Computed values

Crystal	Symmetry	System	Method	Remark	Result
HfZrO4	Pc	N on O's site next to W on Hf's site, polar orthorhombic phase, Hf and Zr in alternate (001) planes, charge -1, spin 1, on the O site with 2 Hf and 2 Zr at a mean 2.19 Å, about C1 symmetry, nucleus: O with 1 W at 2.06 Å, 1 Hf at 2.13 Å and 1 Zr at 2.14 Å, 2.06 Å from the atom with the most spin	HSE06	-	isotropic ¹⁷O HFCC 2.65 MHz; ¹⁷O dipolar hyperfine coupling T (A∥ = a_iso + 2T) 2.04 MHz; ¹⁷O NQCC 2.80 MHz; η_Q 0.81; ∫(ρ↑ − ρ↓) dV over the atom's Voronoi cell 0.068 electrons; PAW-sphere s spin population of the atom -0.001 electrons
monoclinic ZrO2	-	nearest-neighbor Si_{Zr}–Ca_{Zr} pair, charge -1, spin 1/2, about C1 symmetry, nucleus: O with 1 Si at 1.69 Å, 1 Zr at 2.16 Å and 1 Ca at 2.61 Å, 2.13 Å from the atom with the most spin	r2SCAN on HSE06 geometries	this charge is never the stable one; in a test radical the isotropic part was over 25% off the all-electron value	isotropic ¹⁷O HFCC -84.8 MHz; ¹⁷O dipolar hyperfine coupling T (A∥ = a_iso + 2T) -53.1 MHz
c-In2O3	-	nearest-neighbor V_{In}–N_{O} pair, charge 0, spin 1, on the In site with 6 O at a mean 2.19 Å, about C1 symmetry, nucleus: O with 4 In at 2.17 to 2.22 Å, 2.91 Å from the atom with the most spin	DD-PBE0 on HSE06 geometries	-	isotropic ¹⁷O HFCC -7.18 MHz; ¹⁷O dipolar hyperfine coupling T (A∥ = a_iso + 2T) -1.58 MHz; ∫(ρ↑ − ρ↓) dV over the atom's Voronoi cell 0.029 electrons
baddeleyite-type HfO2	-	nearest-neighbor Nb_{Hf}–F_{O} pair, charge 0, spin 1, on the O site with 3 Hf at a mean 2.08 Å, about C1 symmetry, nucleus: O with 3 Hf at 2.12 to 2.22 Å and 1 Nb at 2.17 Å, 2.17 Å from the atom with the most spin	r2SCAN on HSE06 geometries	in a test radical the isotropic part was over 25% off the all-electron value	isotropic ¹⁷O HFCC -0.91 MHz; ¹⁷O dipolar hyperfine coupling T (A∥ = a_iso + 2T) 1.31 MHz